clean (110) surface of tungsten, F atom (bonded to W; F-W 1.87 Å) of intact adsorbed WF6, coverage 0.88 × 10¹⁴ cm⁻²; RPBE ΔSCF on r2SCAN+rVV10 geometries (remark: its lab check passed, but had no case like this; at best metastable, as a reacted form is lower; a charge-transfer final state, so the main line may lie higher); binding energy of the F 1s photoemission line (zero at the Fermi level, calibrated using one measured line): 683.92 eV
clean InP(110) slab, F atom (in F5W; bonded to W; F-W 1.90 Å; one of 4 alike) of the adsorbed product of the step WF6 → WF5* + F*, coverage 0.68 × 10¹⁴ cm⁻²; r2SCAN ΔSCF on r2SCAN+rVV10 geometries (remark: its lab check passed, but had no case like this; the product may have lower forms; less sure, as electrons probably drifted into a level that the hole pulls down); F 1s core-level binding energy (CLBE, from the surface's pre-adsorption vacuum level, aligned to one measured peak): 690.26 eV
surface-fluorinated (-111)-oriented monoclinic HfO2 (fluorine areal density 18.3 nm⁻²), surface F atom (bonded to 2 Hf; 1.4 Å below the adsorbate-free surface's top heavy atom) beside intact adsorbed Ta(NMe2)5, coverage 0.76 × 10¹⁴ cm⁻²; PBEsol ΔSCF on r2SCAN+rVV10 geometries (remark: its lab check passed, but had no case like this; the surface is metastable, as it has a lower form; a bond of the surface opens); F 1s core-level binding energy (CLBE, from the surface's pre-adsorption vacuum level, aligned to one measured peak): 692.90 eV
clean (0001) surface of ruthenium, F atom (bonded to Ti, and to Ru of the surface; F-Ti 1.91 Å, F-surface Ru 2.13 Å) of intact adsorbed TiF4, coverage 0.99 × 10¹⁴ cm⁻²; RPBE ΔSCF on r2SCAN+rVV10 geometries (remark: its lab check passed, but had no case like this); binding energy of the F 1s photoemission line (zero at the Fermi level, calibrated using one measured line): 684.06 eV
clean (0001) surface of titanium, F atom (bonded to 3 Ti of the surface; one of 2 alike) of reacted hexafluoroacetylacetone (enol) (split into C5HF4O2 (on Ti), 2 × F (on Ti) and H (on Ti)), coverage 0.84 × 10¹⁴ cm⁻²; RPBE ΔSCF on r2SCAN+rVV10 geometries (remark: its lab check passed, but had no case like this; other products may be lower); binding energy of the F 1s photoemission line (zero at the Fermi level, calibrated using one measured line): 685.71 eV